1. Ti4CoRh (P4/mmm): PBEsol volume 14.3 Å³ per atom
2. Hg2MgTe4Zn (R3m), R3m order with 20% unlike pairs: HSE06 energy relative to the R3m order with 40% unlike pairs 0.623 meV/atom
3. GeSi3TiZr (C2), +3.6% uniaxial strain along [001], other dimensions held: r²SCAN density of states within about 0.2 eV of the Fermi level 0.355 states/eV per atom, energy relative to the unstrained cell 19.03 meV/atom, uniaxial stress, positive in tension 10.37 GPa
4. AlGaN3Y (Imm2): PBEsol mean electron effective mass 0.20 electron masses